Simulation summary

cubic Sc2O3 [Ia-3], S migration by the interstitial mechanism, path: the lowest for long-range travel, charge +2; DFT-HSE06 (remark: a rival form or path lies close; not checked against measurements); lowest principal value of the saddle's elastic dipole less the ground state's orientation average (positive if it expands the crystal) -10.4 eV; middle principal value of the saddle's elastic dipole less the ground state's orientation average (positive if it expands the crystal) -7.0 eV; highest principal value of the saddle's elastic dipole less the ground state's orientation average (positive if it expands the crystal) 12.8 eV
zircon-type ZrSiO4, Li_i migration, path: the lowest for long-range travel along one line, charge +1; DFT-HSE06 (remark: not checked against measurements); lowest principal value of the saddle's elastic dipole less the ground state's orientation average (positive if it expands the crystal) -2.1 eV; middle principal value of the saddle's elastic dipole less the ground state's orientation average (positive if it expands the crystal) -1.1 eV; highest principal value of the saddle's elastic dipole less the ground state's orientation average (positive if it expands the crystal) 1.4 eV